[r2SCAN+rVV10] C14H8CuN6O2 in P-1: shear modulus = 6.7 GPa, Young's modulus = 17.6 GPa, Poisson ratio = 0.31, density = 1.90 g/cm³, hydrostatic bulk modulus = 14.6 GPa, universal anisotropy index = 5.2
[r2SCAN] Mg4CuAu2 in R-3m: shear modulus = 32.7 GPa, Young's modulus = 85.4 GPa, Poisson ratio = 0.31, density = 7.14 g/cm³, hydrostatic bulk modulus = 73.0 GPa, universal anisotropy index = 0.35
[r2SCAN] Ba7H12Cl2 in P-6: shear modulus = 20.4 GPa, Young's modulus = 50.7 GPa, Poisson ratio = 0.24, density = 4.17 g/cm³, hydrostatic bulk modulus = 32.8 GPa, universal anisotropy index = 0.01
[r2SCAN] Sc3Hf2TaN6 in C2/m: shear modulus = 182 GPa, Young's modulus = 441 GPa, Poisson ratio = 0.21, density = 9.32 g/cm³, hydrostatic bulk modulus = 255 GPa, universal anisotropy index = 0.07
[r2SCAN+rVV10] La4Sb2Te in I-42d: shear modulus = 30.7 GPa, Young's modulus = 78.7 GPa, Poisson ratio = 0.28, density = 6.86 g/cm³, hydrostatic bulk modulus = 60.8 GPa, universal anisotropy index = 0.39
[r2SCAN+rVV10] AgAuTeSe3 in P21/m: shear modulus = 16.7 GPa, Young's modulus = 43.0 GPa, Poisson ratio = 0.29, density = 7.43 g/cm³, hydrostatic bulk modulus = 30.3 GPa, universal anisotropy index = 3.1
[r2SCAN+rVV10] La4SiTeSe2 in P2/m: shear modulus = 36.0 GPa, Young's modulus = 91.3 GPa, Poisson ratio = 0.27, density = 5.97 g/cm³, hydrostatic bulk modulus = 66.0 GPa, universal anisotropy index = 1.8
[r2SCAN+U] elpasolite K2NaCrF6: shear modulus = 31.0 GPa, Young's modulus = 77.6 GPa, Poisson ratio = 0.25, density = 3.17 g/cm³, hydrostatic bulk modulus = 52.1 GPa, universal anisotropy index = 0.37